Calculated properties

When TlNaK2I4 [P2/m, no. 10] is calculated with HSE, the calculated maximum gap around the Fermi energy is 4.140 eV and the calculated energy gap between occupied and unoccupied states is 4.140 eV.

When a neutral gallium-site vacancy (V(Ga)) (site 3 of 3) in Al3Ga3P4As2 [Cm, no. 8] (36-site supercell) is calculated with DD-RSH-CAM (remark: doubtful: the moment doesn't fit the electron count, so bands are partly filled on this k-mesh), the calculated maximum gap around the Fermi energy is 1.391 eV, the calculated energy gap between occupied and unoccupied states is 0.000 eV, the total spin moment per cell is 1.5 μ_B and the largest atomic spin magnetic moment is 0.306 μ_B.

We ran DSH on gallium on the lead site (Ga(Pb)) (site 1 of 3) in Ti4Pb3SrO12 [Amm2, no. 38] (1/6 substitution) (remark: doubtful) and found that its calculated maximum gap around the Fermi energy is 2.092 eV.

We ran GGA-PBEsol on the neutral sulfur self-interstitial (S(i)) in SnTl2MgS4 [I-42m, no. 121] (32-site supercell) and found that its calculated maximum gap around the Fermi energy is 0.888 eV and its calculated energy gap between occupied and unoccupied states is 0.888 eV.

When a neutral chlorine-site vacancy (V(Cl)) in potassium dichloroiodate [C2/c, no. 15] (32-site supercell) is calculated with HSE12 (remark: doubtful), the calculated maximum gap around the Fermi energy is 2.417 eV.

When silver carbonate [P-6, no. 174] is calculated with DD-r²SCANH, the calculated maximum gap around the Fermi energy is 2.873 eV and the calculated energy gap between occupied and unoccupied states is 2.873 eV. Experimentally, Ag2CO3 (monoclinic, P21/m) has a band gap of 2.5 eV.

We ran HSE on a neutral Cl interstitial in RbLiTeCl6 [P312] (27-atom cell) (remark: doubtful) and found that its calculated maximum gap around the Fermi energy is 2.038 eV.

When Bi substituting for Se (site 5 of 6) in W2Se3Te [P1] (1 in 12) is calculated with LAK, the calculated maximum gap around the Fermi energy is 0.824 eV and the calculated energy gap between occupied and unoccupied states is 0.000 eV.